diamond cubic elemental silicon, vanadium at an interstitial site, charge +2, spin 3/2, about Td symmetry, nucleus: Si with 4 Si at 2.35 to 2.36 Å, 6.09 Å from the atom with the most spin, mean of 24 alike
functional: r²SCAN on HSE06 geometries
remark: the isotropic part lacks core polarization
isotropic ²⁹Si hyperfine coupling a: -0.92 MHz
axial ²⁹Si hyperfine coupling b (A∥ = a + 2b): -0.17 MHz

Si2N2O (Cmc21), Cu on Si's site, charge -2, spin 1/2, about C1 symmetry, nucleus: Si with 1 O at 1.64 Å and 3 N at 1.65 to 1.74 Å, 2.93 Å from the atom with the most spin
functional: DD-PBE0 on HSE06 geometries
remark: the isotropic part lacks core polarization
isotropic ²⁹Si hyperfine coupling a: 4.53 MHz
axial ²⁹Si hyperfine coupling b (A∥ = a + 2b): 0.48 MHz

beta-trisilicon tetranitride, boron-carbon pair (B_Si–C_Si), charge 0, spin 1/2, about C1 symmetry, nucleus: Si with 4 N at 1.72 to 1.73 Å, 1.72 Å from the atom with the most spin, the lower in isotropic coupling's size of 2 such
functional: HSE
remark: the isotropic part lacks core polarization
isotropic ²⁹Si hyperfine coupling a: 30.5 MHz
axial ²⁹Si hyperfine coupling b (A∥ = a + 2b): 0.69 MHz

4H-SiC (P63mc), interstitial C next to interstitial C, 4H polytype, charge +1, spin 1/2, about Cs symmetry, nucleus: Si with 5 C at 1.78 to 2.06 Å and 2 Si at 2.64 Å, 1.78 Å from the atom with the most spin
functional: PBEsol on HSE06 geometries
remark: the isotropic part lacks core polarization
isotropic ²⁹Si hyperfine coupling a: -74.9 MHz
axial ²⁹Si hyperfine coupling b (A∥ = a + 2b): -13.0 MHz